With r²SCAN+rVV10, we obtain for the (121) surface of barium tin oxide Ba3SnO [Imma] (outermost layer 2 Ba, subsurface Ba2Sn2O2) an outer atoms move out from slab middle (Ba) of -0.38 Å. With DFT-r2SCAN, we obtain for the (001) surface of bismuth palladium oxide BiPd2O4 [P-1] (outermost layer a half layer of Pd, subsurface BiO) an outer atoms move out from slab middle (Pd) of -0.06 Å. Calculations on the (011) surface of Cs-Tl compound CsTl [Fddd] (outermost layer Cs, subsurface Cs and Cs) with DFT-r2SCAN yield an outer atoms move out from slab middle (Cs) of -0.06 Å. Calculations on the (100) surface of titanium arsenide Ti3As [P42/n] (outermost layer Ti, subsurface As and Ti) with DFT-r2SCAN yield an outer atoms move out from slab middle (Ti) of -0.14 Å. With DFT-r2SCAN, we obtain for the (100) surface of silver antimonide Ag3Sb [Pmmn] (outermost layer Ag3Sb, subsurface Ag3Sb) an outer atoms move out from slab middle (Ag) of -0.07 Å and an outer atoms move out from slab middle (Sb) of 0.09 Å. Calculations on the (001) surface of MgTe2O5 [Pbcn] (outermost layer Te, subsurface O) with DFT-r2SCAN yield an outer atoms move out from slab middle (Te) of -0.10 Å. Calculations on the (10-2) surface of Cu(O2)F3 [P2/m] (ending in half a plane of Cu over OF) with r²SCAN+rVV10 yield an outer atoms move out from slab middle (Cu) of -0.83 Å. With DFT-r2SCAN, we obtain for the (101) surface of Ce-Ni-Ga compound Ce2NiGa10 [I4/mmm] (outermost layer Ga, subsurface Ga, Ga, Ga and Ce) an outer atoms move out from slab middle (Ga) of -0.23 Å. Calculations on the (110) surface of Ba3InSe4Cl [I4/mcm] (ending in half a plane of Ba2Cl2 over 2 Se) with r²SCAN+rVV10 yield an outer atoms move out from slab middle (Cl) of 0.97 Å and an outer atoms move out from slab middle (Ba) of -0.47 Å. Calculations on the (100) surface of HfGeS [P4/nmm] (outermost layer HfGeS, subsurface HfGeS) with DFT-r2SCAN yield an outer atoms move out from slab middle (Hf) of -0.40 Å, an outer atoms move out from slab middle (Ge) of 0.24 Å and an outer atoms move out from slab middle (S) of 0.03 Å. Calculations on the (102) surface of YZnAsO [P4/nmm] (outermost layer ZnO, subsurface As) with DFT-r2SCAN yield an outer atoms move out from slab middle (Zn) of -0.22 Å and an outer atoms move out from slab middle (O) of -0.10 Å. Calculations on the (1-10) surface of C7H12Li2O11S [P-1] (outermost layer O, subsurface H) with r²SCAN+rVV10 yield an outer atoms move out from slab middle (O) of 0.04 Å. Calculations on the (100) surface of calcium bismuth copper selenide CaBiCuSe3 [P21/m] (outermost layer Cu, subsurface Se) with r²SCAN+rVV10 yield an outer atoms move out from slab middle (Cu) of -0.22 Å. With DFT-r2SCAN, we obtain for the (110) surface of Mg2AsN3 [Cmc21] (outermost layer N, subsurface MgAsN) an outer atoms move out from slab middle (N) of -0.07 Å. With DFT-r2SCAN, we obtain for the (010) surface of La-Au compound LaAu [Cmcm] (outermost layer La, subsurface Au) an outer atoms move out from slab middle (La) of -0.04 Å. With DFT-r2SCAN, we obtain for the (110) surface of wurtz-stannite AgCd2GaS4 (outermost layer Ag, subsurface S) an outer atoms move out from slab middle (Ag) of -0.57 Å. Calculations on the (21-34) surface of titanium niobium oxide TiNb3O6 [R-3] (outermost layer TiO2 (out of TiNb3O6), subsurface NbO2 (out of TiNb3O6), TiNb2O4 (out of TiNb3O6), Nb3O4 (out of TiNb3O6) and TiNb3O6) with r²SCAN+U yield an outer atoms move out from slab middle (O) of 0.00 Å and an outer atoms move out from slab middle (Ti) of -0.31 Å. Calculations on the (10-11) surface of NiAs-type CrSe [P63/mmc] (ending in half a plane of Cr over Se) with DFT-r2SCAN yield an outer atoms move out from slab middle (Cr) of -0.57 Å. Calculations on the (10-10) surface of Pt-In compound Pt2In3 [P-3m1] (outermost layer a half layer of In, subsurface PtIn) with DFT-r2SCAN yield an outer atoms move out from slab middle (In) of 0.04 Å. Calculations on the (10-10) surface of hafnium zirconium nitride HfZrN2 [P63/mmc] (outermost layer Zr (out of ZrN2), subsurface 2 N (out of ZrN2) and 2 Hf) with DFT-r2SCAN yield an outer atoms move out from slab middle (Zr) of -0.23 Å. With r²SCAN+rVV10, we obtain for the (0001) surface of Bi6GeTe10 [R-3m] (ending in Te over Bi, Te, Bi, Te, Te, Bi, Te and Ge) an outer atoms move out from slab middle (Te) of 0.01 Å. With r²SCAN+rVV10, we obtain for the (101) surface of Ca3AlSb3 [Pnma] (ending in half a plane of Ca2Sb2 over Ca) an outer atoms move out from slab middle (Ca) of 0.01 Å and an outer atoms move out from slab middle (Sb) of -0.05 Å. Calculations on the (0001) surface of molybdenum nickel phosphide MoNiP8 [P-31c] (outermost layer a half layer of Ni, subsurface P) with DFT-r2SCAN yield an outer atoms move out from slab middle (Ni) of -0.36 Å. With r²SCAN+U, we obtain for the (001) surface of clinopyroxene MnGeO3 (outermost layer O, subsurface O and O) an outer atoms move out from slab middle (O) of -0.27 Å. Calculations on the (111) surface of double perovskite Ba2MgTeO6 (outermost layer a half layer of Mg, subsurface BaO3) with DFT-r2SCAN yield an outer atoms move out from slab middle (Mg) of -0.58 Å. Calculations on the (010) surface of Bi2OS2 [Cmc21] (ending in S over Bi) with DFT-r2SCAN yield an outer atoms move out from slab middle (S) of -0.15 Å. Calculations on the (10-14) surface of CoSnF6 [R-3] (ending in half a plane of F over half a plane of F and CoSnF2) with r²SCAN+U yield an outer atoms move out from slab middle (F) of 0.03 Å. Calculations on the (100) surface of EuAl3(BO3)4 [C2] (ending in O over half a plane of O, AlB, half a plane of O and O) with DFT-r2SCAN yield an outer atoms move out from slab middle (O) of 0.06 Å. With DFT-r2SCAN, we obtain for the (110) surface of CuWO4 [P-1] (ending in O over WO) an outer atoms move out from slab middle (O) of -0.40 Å. With r²SCAN+rVV10, we obtain for the (010) surface of Au2(SeO3)2(SeO4) [Cmc21] (outermost layer Au2Se2O4, subsurface Se) an outer atoms move out from slab middle (Se) of -0.18 Å and an outer atoms move out from slab middle (Au) of -0.58 Å. Calculations on the (001) surface of Sr5Pd2In [I4/mcm] (ending in half a plane of In over 2 Sr) with DFT-r2SCAN yield an outer atoms move out from slab middle (In) of -0.38 Å. Calculations on the (210) surface of Yb2Ge [Pnma] (ending in Ge over Yb) with DFT-r2SCAN yield an outer atoms move out from slab middle (Ge) of -0.17 Å.